When a Ga atom (bonded to 5 O; 3.96 Å from the defect) at interstitial H (charge -1; as H on metal; nearest metals Ga at 1.8 Å, Zn at 1.9 Å, In at 2.0 Å, Ga at 3.3 Å and Zn at 3.7 Å) in amorphous In-Ga-Zn oxide (In:Ga:Zn = 2:2:1) is calculated with LAK on r2SCAN geometries (remark: such values missed their lab check; a learned potential made the glass; usually not the lowest form at this charge), the ⁷¹Ga C_Q is 15.7 MHz. We ran DFT-r2SCAN on a Ga atom (bonded to 5 O; 3.88 Å from the defect) at interstitial H (charge -1; as H on metal; nearest metals Zn at 1.7 Å, Zn at 1.7 Å, Zn at 2.6 Å, Ga at 2.6 Å and Zn at 3.4 Å) in Ga-Zn-O in the amorphous phase (Ga:Zn at. ratio 1:2) (remark: such values missed their lab check; a learned potential made the glass; usually not the lowest form at this charge) and found that its ⁷¹Ga C_Q is 7.6 MHz and its electric field gradient asymmetry parameter is 0.89. We ran LAK on r2SCAN geometries on a Ga atom (bonded to 4 O; 2.59 Å from the defect) at an O vacancy holding two H (charge +2; as one H on metal and a hydroxyl; the missing O was bonded to 1 In, 1 Ga and 2 Zn; nearest metals In at 2.0 Å, Zn at 2.2 Å, Zn at 2.4 Å, Ga at 2.6 Å and Zn at 3.5 Å) in In-Ga-Zn oxide (amorphous, 1:1:2 metal atomic ratio) (remark: such values missed their lab check; a learned potential made the glass; includes a lasting rearrangement of the glass) and found that its ⁷¹Ga C_Q is 24.7 MHz. We ran HSE06 on r2SCAN geometries on a Ga atom (bonded to 4 O at 1.79 to 1.95 Å) in amorphous InGaZnO₄ (pristine structure from quench run 1) (remark: such values missed their lab check; a learned potential made the glass) and found that its ⁷¹Ga C_Q is 23.1 MHz. We ran HSE06 on r2SCAN geometries on a Ga atom (bonded to 4 O; 3.02 Å from the defect) at an O vacancy holding one H (charge +1; as H on metal; the missing O was bonded to 3 In; nearest metals In at 2.0 Å, In at 2.2 Å, In at 2.2 Å, Ga at 3.0 Å and Zn at 3.1 Å) in In-Ga-Zn oxide (amorphous, 4:2:3 metal atomic ratio) (remark: such values missed their lab check; a learned potential made the glass) and found that its ⁷¹Ga C_Q is 13.4 MHz. We ran HSE06 on r2SCAN geometries on a Ga atom (bonded to 4 O; 3.53 Å from the defect) at an O vacancy (charge +2; the missing O was bonded to 3 Ga; nearest metals Ga at 2.4 Å, Ga at 2.4 Å, Ga at 3.0 Å, Ga at 3.2 Å and Ga at 3.5 Å) in amorphous Ga₂O₃ (remark: such values missed their lab check; a learned potential made the glass; includes a lasting rearrangement of the glass) and found that its ⁷¹Ga C_Q is 14.6 MHz. We ran DFT-r2SCAN on a Ga atom (with a share of the trapped electrons; neighbours O at 1.84, 1.87 and 1.93 Å; nearest metal Ga at 2.43 Å; 4.58 Å from the defect) at an O vacancy holding one H (charge -1; as H on metal; the missing O was bonded to 3 Ga; nearest metals Ga at 1.9 Å, Ga at 2.0 Å, Ga at 2.6 Å, Ga at 3.2 Å and Ga at 3.4 Å) in amorphous In-Ga oxide (In:Ga = 1:5) (remark: such values missed their lab check; a learned potential made the glass; metals trap two of the electrons, and in HSE06 such forms are almost never as stable as charge +1) and found that its ⁷¹Ga C_Q is 21.2 MHz and its electric field gradient asymmetry parameter is 0.60. When a Ga atom (bonded to 4 O; 3.92 Å from the defect) at an O vacancy (charge 0; the missing O was bonded to 1 In, 1 Ga and 1 Zn; nearest metals Ga at 1.4 Å, In at 1.8 Å, Zn at 2.5 Å, In at 3.5 Å and In at 3.5 Å) in In-Ga-Zn oxide (amorphous, 1:1:4 metal atomic ratio) is calculated with DFT-r2SCAN (remark: such values missed their lab check; a learned potential made the glass; the sign means little, as η is near 1), the ⁷¹Ga C_Q is 12.0 MHz and the electric field gradient asymmetry parameter is 0.92. When a Ga atom (bonded to 4 O at 1.83 to 1.92 Å) (the higher in coupling of 2 such) in Ga-Zn-O in the amorphous phase (Ga:Zn at. ratio 1:1) (pristine structure from quench run 2) is calculated with DFT-r2SCAN (remark: such values missed their lab check; a learned potential made the glass), the ⁷¹Ga C_Q is 18.6 MHz and the electric field gradient asymmetry parameter is 0.53. We ran HSE06 on r2SCAN geometries on a Ga atom (bonded to 4 O; 3.54 Å from the defect) at an O vacancy (charge +2; the missing O was bonded to 3 In and 1 Ga; nearest metals Ga at 2.1 Å, In at 2.4 Å, In at 2.6 Å, Ga at 3.2 Å and In at 3.3 Å) in In-Ga-O in the amorphous phase (In:Ga at. ratio 2:1) (remark: such values missed their lab check; a learned potential made the glass) and found that its ⁷¹Ga C_Q is 22.7 MHz. When a Ga atom (bonded to 4 O; to 5 O without the defect; 2.32 Å from the defect) at an O vacancy (charge +2; the missing O was bonded to 3 Ga; nearest metals Ga at 2.3 Å, Ga at 2.6 Å, Ga at 2.8 Å, Ga at 2.8 Å and Zn at 2.9 Å) in In-Ga-Zn oxide (amorphous, 1:3:2 metal atomic ratio) is calculated with DFT-r2SCAN (remark: such values missed their lab check; a learned potential made the glass), the ⁷¹Ga C_Q is 21.8 MHz and the electric field gradient asymmetry parameter is 0.50. We ran HSE06 on r2SCAN geometries on a Ga atom (bonded to 4 O; 3.80 Å from the defect) at an O vacancy holding one H (charge +1; as H on metal; the missing O was bonded to 2 In, 1 Ga and 1 Zn; nearest metals Ga at 1.9 Å, Zn at 2.5 Å, In at 2.7 Å, In at 3.1 Å and In at 3.6 Å) in In-Ga-Zn oxide (amorphous, 3:2:1 metal atomic ratio) (remark: such values missed their lab check; a learned potential made the glass) and found that its ⁷¹Ga C_Q is -15.2 MHz. We ran LAK on r2SCAN geometries on a Ga atom (bonded to 4 O; 3.93 Å from the defect) at an O vacancy (charge 0; the missing O was bonded to 3 Ga; nearest metals Ga at 1.6 Å, Ga at 1.6 Å, Ga at 2.3 Å, Ga at 3.3 Å and Ga at 3.7 Å) in Ga-Zn-O in the amorphous phase (Ga:Zn at. ratio 5:1) (remark: such values missed their lab check; a learned potential made the glass) and found that its ⁷¹Ga C_Q is 16.3 MHz. When a Ga atom (bonded to 5 O; 2.47 Å from the defect) at interstitial H (charge -1; as a hydroxyl; nearest metals Ga at 2.5 Å, Ga at 2.6 Å, In at 2.7 Å, In at 2.7 Å and In at 2.8 Å) in In-Ga-Zn oxide (amorphous, 2:1:1 metal atomic ratio) is calculated with HSE06 on r2SCAN geometries (remark: such values missed their lab check; a learned potential made the glass; metals trap two of the electrons, and in HSE06 such forms are almost never as stable as charge +1; includes a lasting rearrangement of the glass), the ⁷¹Ga C_Q is 20.2 MHz. When a Ga atom (bonded to 5 O; 3.97 Å from the defect) at interstitial H (charge -1; as a hydroxyl; nearest metals Zn at 2.3 Å, Zn at 2.5 Å, In at 2.5 Å, In at 2.8 Å and Ga at 3.0 Å) in In-Ga-Zn oxide (amorphous, 3:1:1 metal atomic ratio) is calculated with LAK on r2SCAN geometries (remark: such values missed their lab check; a learned potential made the glass; metals trap two of the electrons, and in HSE06 such forms are almost never as stable as charge +1; includes a lasting rearrangement of the glass), the ⁷¹Ga C_Q is -17.5 MHz. When a Ga atom (bonded to 4 O; 3.28 Å from the defect) at an O vacancy holding two H (charge +2; as one H on metal and a hydroxyl; the missing O was bonded to 3 In; nearest metals In at 1.8 Å, In at 2.3 Å, In at 2.3 Å, In at 3.2 Å and In at 3.6 Å) in In-Ga-Zn oxide (amorphous, 10:1:1 metal atomic ratio) is calculated with DFT-r2SCAN (remark: such values missed their lab check; a learned potential made the glass), the ⁷¹Ga C_Q is -9.5 MHz and the electric field gradient asymmetry parameter is 0.63. When a Ga atom (bonded to 4 O; 2.92 Å from the defect) at an O vacancy holding two H (charge +2; as one H on metal and a hydroxyl; the missing O was bonded to 3 In and 1 Ga; nearest metals Ga at 1.8 Å, In at 2.3 Å, In at 2.3 Å, In at 2.3 Å and In at 3.5 Å) in In-Ga-Zn oxide (amorphous, 5:1:3 metal atomic ratio) is calculated with LAK on r2SCAN geometries (remark: such values missed their lab check; a learned potential made the glass), the ⁷¹Ga C_Q is 7.7 MHz. We ran DFT-r2SCAN on a Ga atom (bonded to 4 O at 1.81 to 1.89 Å) (the highest in coupling of 3 such) in In-Ga-Zn oxide (amorphous, 1:2:1 metal atomic ratio) (pristine structure from quench run 4) (remark: such values missed their lab check; a learned potential made the glass) and found that its ⁷¹Ga C_Q is 18.7 MHz and its electric field gradient asymmetry parameter is 0.03. When a Ga atom (bonded to 4 O; 3.67 Å from the defect) at an O vacancy (charge 0; the missing O was bonded to 2 In and 1 Ga; nearest metals Ga at 1.7 Å, In at 1.9 Å, In at 2.0 Å, Ga at 3.7 Å and In at 3.7 Å) in In-Ga-O in the amorphous phase (In:Ga at. ratio 1:1) is calculated with DFT-r2SCAN (remark: such values missed their lab check; a learned potential made the glass; the structure isn't a minimum in HSE06; the sign means little, as η is near 1), the ⁷¹Ga C_Q is -4.8 MHz and the electric field gradient asymmetry parameter is 0.98. We ran LAK on r2SCAN geometries on a Ga atom (bonded to 4 O; 2.45 Å from the defect) at interstitial H (charge +1; as a hydroxyl; nearest metals In at 2.4 Å, Ga at 2.5 Å, Ga at 2.6 Å, Ga at 2.8 Å and Ga at 3.0 Å) in In-Ga-Zn oxide (amorphous, 1:4:1 metal atomic ratio) (remark: such values missed their lab check; a learned potential made the glass) and found that its ⁷¹Ga C_Q is -10.8 MHz.